First-principles data

1. monoclinic Y8RuGa2 (space group #12): r²SCAN magnetization 0.049 T, spin polarization ratio at the Fermi level 14 %